Crystal	Case	Functional	Remark	Result
amorphous In-Ga-Zn oxide (In:Ga:Zn = 1:3:2)	Ga atom (bonded to 4 O; 3.35 Å from the defect) at interstitial H (charge +1; as a hydroxyl; nearest metals Ga at 2.3 Å, Zn at 2.4 Å, Zn at 2.4 Å, Ga at 2.7 Å and Zn at 2.7 Å)	HSE06 on r2SCAN geometries	such values missed their lab check; a learned potential made the glass	quadrupole coupling C_Q of ⁷¹Ga 14.3 MHz
a shorted capacitor of polar (Pca21) ZrO2 (111) between Ru(0001) electrodes	6 cation planes thick, hcp Ru strained to fit the film, abrupt single-domain model, polarization counted from cubic fluorite, with 1/2 O added and 1/2 H added for each outermost cation at its top interface, polarized toward the top interface	r2SCAN+rVV10	not checked against measurements; includes any change in the interface's reconstruction	energy change from the stoichiometric interface (relative to O2 and H2 at 0 K, uncorrected) -3.48 eV per OH added